Simulation summary

gaseous TaH3 (name: tantalum trihydride) was studied in binary-encounter-Bethe (BEB) theory on Hartree-Fock orbitals with an ωB97M-V threshold (remark: not checked against measurements; Hartree-Fock's electronic state may differ from DFT's), where its ⟨σ_ion v⟩ for Maxwellian electrons at kT_e = 2 eV equals 5.6e-16 m³/s, its ⟨σ_ion v⟩ for Maxwellian electrons at kT_e = 3 eV equals 3.3e-15 m³/s, its ⟨σ_ion v⟩ for Maxwellian electrons at kT_e = 5 eV equals 1.7e-14 m³/s and its ⟨σ_ion v⟩ for Maxwellian electrons at kT_e = 10 eV equals 6.8e-14 m³/s.
Within binary-encounter-Bethe (BEB) theory on Hartree-Fock orbitals with an ωB97M-V threshold, gaseous Mo(CO)5(CNMe) (name: pentacarbonyl(methyl isocyanide)molybdenum) (remark: not checked against measurements; its ionization threshold is unsure; Hartree-Fock's electronic state may differ from DFT's) is found to have a ⟨σ_ion v⟩ for Maxwellian electrons at kT_e = 2 eV of 1.4e-15 m³/s, a ⟨σ_ion v⟩ for Maxwellian electrons at kT_e = 3 eV of 7.1e-15 m³/s, a ⟨σ_ion v⟩ for Maxwellian electrons at kT_e = 5 eV of 3.4e-14 m³/s and a ⟨σ_ion v⟩ for Maxwellian electrons at kT_e = 10 eV of 1.6e-13 m³/s.
Within binary-encounter-Bethe (BEB) theory on Hartree-Fock orbitals with an ωB97M-V threshold, gaseous TeO2Br2 (name: dibromodioxotellurium) (remark: not checked against measurements) is found to have a ⟨σ_ion v⟩ for Maxwellian electrons at kT_e = 2 eV of 1.6e-16 m³/s, a ⟨σ_ion v⟩ for Maxwellian electrons at kT_e = 3 eV of 1.7e-15 m³/s, a ⟨σ_ion v⟩ for Maxwellian electrons at kT_e = 5 eV of 1.4e-14 m³/s and a ⟨σ_ion v⟩ for Maxwellian electrons at kT_e = 10 eV of 8e-14 m³/s.
Within binary-encounter-Bethe (BEB) theory on Hartree-Fock orbitals with an ωB97M-V threshold, gaseous Pd(allyl)2 (name: bis(allyl)palladium) (remark: not checked against measurements; Hartree-Fock's electronic state may differ from DFT's) is found to have a ⟨σ_ion v⟩ for Maxwellian electrons at kT_e = 2 eV of 8.4e-16 m³/s, a ⟨σ_ion v⟩ for Maxwellian electrons at kT_e = 3 eV of 5.3e-15 m³/s, a ⟨σ_ion v⟩ for Maxwellian electrons at kT_e = 5 eV of 2.9e-14 m³/s and a ⟨σ_ion v⟩ for Maxwellian electrons at kT_e = 10 eV of 1.4e-13 m³/s.